According to r²SCAN with spin–orbit coupling, hole transport in ordered Cd$_{0.75}$Zn$_{0.25}$S [P$\bar{4}$3m, no. 215] has an absolute Seebeck coefficient S(T = 600 K) at doping level N = 1e+18 cm⁻³ of 707 uV/K, an absolute Seebeck coefficient S(T = 600 K) at doping level N = 1e+19 cm⁻³ of 509 uV/K, an absolute Seebeck coefficient S(T = 600 K) at doping level N = 1e+20 cm⁻³ of 313 uV/K and an absolute Seebeck coefficient S(T = 600 K) at doping level N = 1e+21 cm⁻³ of 135 uV/K.
At the r2SCAN level, MnSc$_2$Se$_2$S$_2$ [Cm, no. 8] shows a r.m.s. amplitude of vibration of manganese parallel to the a axis at 298 K of 0.108 Å, a r.m.s. amplitude of vibration of manganese parallel to the b axis at 298 K of 0.120 Å, an rms displacement of Mn along c at 298 K of 0.120 Å, a r.m.s. amplitude of vibration of scandium parallel to the a axis at 298 K of 0.092 Å, a r.m.s. amplitude of vibration of scandium parallel to the b axis at 298 K of 0.087 Å and an rms displacement of Sc along c at 298 K of 0.085 Å.
According to r²SCAN with spin–orbit coupling, conduction electrons in AgZn$_2$GaTe$_4$ [I$\bar{4}$2m, no. 121] has an absolute Seebeck coefficient S(T = 300 K) at doping level N = 1e+18 cm⁻³ of -205 uV/K, an absolute Seebeck coefficient S(T = 300 K) at doping level N = 1e+19 cm⁻³ of -69 uV/K and an absolute Seebeck coefficient S(T = 300 K) at doping level N = 1e+20 cm⁻³ of -53 uV/K.
At the r²SCAN with spin–orbit coupling level, conduction electrons in antiferroelectric NaCN [Pmmn, no. 59] shows an absolute Seebeck coefficient S(T = 900 K) at doping level N = 1e+18 cm⁻³ of -845 uV/K, an absolute Seebeck coefficient S(T = 900 K) at doping level N = 1e+19 cm⁻³ of -647 uV/K, an absolute Seebeck coefficient S(T = 900 K) at doping level N = 1e+20 cm⁻³ of -448 uV/K and an absolute Seebeck coefficient S(T = 900 K) at doping level N = 1e+21 cm⁻³ of -250 uV/K.
At the r²SCAN+U level, TmCrTeO$_6$ [P$\bar{3}$1c, no. 163] shows an avg. on-site spring constant k of Tm of 193 N/m, an avg. on-site spring constant k of Cr of 406 N/m, an avg. on-site spring constant k of Te of 756 N/m and an avg. on-site spring constant k of O of 242 N/m.
At the r2SCAN level, PuOF [P4/nmm, no. 129] (remark: without LO-TO splitting) shows a maximum zone-center phonon frequency (no LO-TO splitting) of 492 cm⁻¹.
According to r²SCAN+U and HSE06, LiFeP$_2$O$_7$ [P2$_1$, no. 4] has a static dielectric constant ε$_0$ of 7.6.
According to r²SCAN+rVV10, BiSe$_2$ [C2/m, no. 12] (remark: without LO-TO splitting) has a maximum zone-center phonon frequency (no LO-TO splitting) of 243 cm⁻¹.
According to r2SCAN, ZnGa$_2$Se$_3$S [P1, no. 1] (T = 300 K) has a lattice component of thermal conductivity (κ$_l$) of 9.8 W/(m·K), a lattice thermal conductivity κ$_l$ in the absence of isotopic disorder of 10 W/(m·K), a phonon thermal conductivity for a grain size of 100 nm of 4.5 W/(m·K), a lattice thermal diffusivity of 6.0 mm²/s, a heat capacity at constant volume (C$_v$) of 1.65 MJ/(m³ K) and an anharmonic phonon line width in % of frequency (heat-capacity-weighted average) of 0.88.
At the r2SCAN level, Ag2Mg2TeO6 [C2/m] (at 300 K) shows a phonon thermal conductivity in the a direction inside one 100 nm grain of 6.4 W/(m·K), a lattice thermal conductivity along the b axis within a single 100 nm grain of 6.2 W/(m·K) and a c-axis lattice thermal conductivity of a single 100 nm grain of 7.7 W/(m·K).
According to r2SCAN, orthorhombic Ba2SiO4 [Pnma] has a Frohlich constant for electrons of 3.67, an E$_b$ (electron polaron) of 171 meV, a polaronic electron mass of 1.7 mₑ, a Fröhlich coupling constant α for holes of 9.65 and an effective LO phonon energy ħω_LO of 44 meV.
According to r2SCAN, ZnAlON [Pmc2$_1$, no. 26] (T = 600 K) has a lattice component of thermal conductivity (κ$_l$) of 11 W/(m·K), a lattice thermal conductivity κ$_l$ in the absence of isotopic disorder of 11 W/(m·K), a phonon thermal conductivity for a grain size of 100 nm of 6.8 W/(m·K), a lattice thermal diffusivity of 3.3 mm²/s, a heat capacity at constant volume (C$_v$) of 3.38 MJ/(m³ K) and an anharmonic phonon line width in % of frequency (heat-capacity-weighted average) of 2.3.
According to r2SCAN, BaCaLaSbO$_6$ [P$\bar{1}$, no. 2] has a Frohlich constant for electrons of 2.90, an E$_b$ (electron polaron) of 165 meV, a polaronic electron mass of 1.3 mₑ and an effective LO phonon energy ħω_LO of 55 meV.
At the r²SCAN with spin–orbit coupling level, conduction electrons in La$_2$Ti$_2$SiO$_9$ [C2/m, no. 12] shows an absolute Seebeck coefficient S(T = 600 K) at doping level N = 1e+18 cm⁻³ of -717 uV/K, an absolute Seebeck coefficient S(T = 600 K) at doping level N = 1e+19 cm⁻³ of -518 uV/K, an absolute Seebeck coefficient S(T = 600 K) at doping level N = 1e+20 cm⁻³ of -318 uV/K and an absolute Seebeck coefficient S(T = 600 K) at doping level N = 1e+21 cm⁻³ of -107 uV/K.
At the r²SCAN with spin–orbit coupling level, conduction electrons in Y$_2$Ti$_2$O$_5$S$_2$ [I4/mmm, no. 139] (remark: The undoped crystal's own electrons and holes change the coefficient by 10 μV/K or more up to 10¹⁸ per cm³ at 900 K, and the second set's often at heavier doping and lower temperature too. Those values hang on the gap, and on giving electrons and holes the same relaxation time. r2SCAN usually makes a gap too narrow. HSE06 gives these bands a gap of 1.91 eV) shows an absolute Seebeck coefficient S(T = 300 K) at doping level N = 1e+18 cm⁻³ of -569 uV/K, an absolute Seebeck coefficient S(T = 300 K) at doping level N = 1e+19 cm⁻³ of -372 uV/K, an absolute Seebeck coefficient S(T = 300 K) at doping level N = 1e+20 cm⁻³ of -178 uV/K and an absolute Seebeck coefficient S(T = 300 K) at doping level N = 1e+21 cm⁻³ of -32 uV/K.
At the r²SCAN+rVV10 level, Ag2SnTeS2 [Cmc21] shows a shortest Sn–S bond length of 2.39 Å, a shortest Ag–S bond length of 2.51 Å and a shortest Sn–Te bond length of 2.79 Å.
At the r²SCAN+U level, La$_2$FeGeO$_6$ [P$\bar{1}$, no. 2] (T = 300 K) shows a 50% quantile of the κ$_L$-weighted phonon frequency distribution for a 100 nm grain size of 89 cm⁻¹ and a 90% quantile of the κ$_L$-weighted phonon frequency distribution for a 100 nm grain size of 479 cm⁻¹.
At the r²SCAN with spin–orbit coupling level, holes in Sr2ZnWO6 [P21/c] shows an absolute Seebeck coefficient S(T = 600 K) at doping level N = 1e+18 cm⁻³ of 778 uV/K, an absolute Seebeck coefficient S(T = 600 K) at doping level N = 1e+19 cm⁻³ of 580 uV/K, an absolute Seebeck coefficient S(T = 600 K) at doping level N = 1e+20 cm⁻³ of 383 uV/K and an absolute Seebeck coefficient S(T = 600 K) at doping level N = 1e+21 cm⁻³ of 194 uV/K.
At the r²SCAN+U level, FeVO$_4$-II (T = 600 K) shows a phonon thermal conductivity in the a direction inside one 100 nm grain of 4.7 W/(m·K), a lattice thermal conductivity along the b axis within a single 100 nm grain of 3.6 W/(m·K) and a c-axis lattice thermal conductivity of a single 100 nm grain of 3.9 W/(m·K).
At the r²SCAN+rVV10 level, BaMgBiF [P4/nmm, no. 129] (T = 600 K) shows a cubic anharmonic force as a percentage of the harmonic force at classical thermal displacements of 29, a percentage of the inverse lifetime of heat-carrying phonons due to four-phonon collisions of 14 and a percentage of lattice thermal conductivity from wave-like tunnelling of 7.
According to r²SCAN+rVV10 and r²SCAN, ordered CaSe$_{0.75}$S$_{0.25}$ [P4/mmm, no. 123] has a Fröhlich coupling constant α for holes of 1.67, a binding energy of the hole polaron of 60 meV, an effective mass of the hole polaron of 0.89 mₑ and an effective LO phonon energy ħω_LO of 35 meV.
At the r2SCAN level, Ag2GaBS4 [I-4] shows an elastic constant C$_{16}$ of 0.2 GPa.
According to r²SCAN with spin–orbit coupling, AgAlSnS4 [Imma] (remark: The undoped crystal's own electrons and holes change the coefficient by 10 μV/K or more up to 10¹⁹ per cm³ at 900 K, and the second set's often at heavier doping and lower temperature too. Those values hang on the gap, and on giving electrons and holes the same relaxation time. r2SCAN usually makes a gap too narrow. HSE06 gives these bands a gap of 1.41 eV) has a σ/τ (undoped, 600 K) of 0.0022 ×10¹⁸ per Ω m s and a σ/τ (undoped, 900 K) of 0.063 ×10¹⁸ per Ω m s.
According to r2SCAN, MgBeSn$_2$P$_4$ [I$\bar{4}$, no. 82] has an avg. on-site spring constant k of Mg of 119 N/m, an avg. on-site spring constant k of Be of 111 N/m, an avg. on-site spring constant k of Sn of 187 N/m and an avg. on-site spring constant k of P of 165 N/m.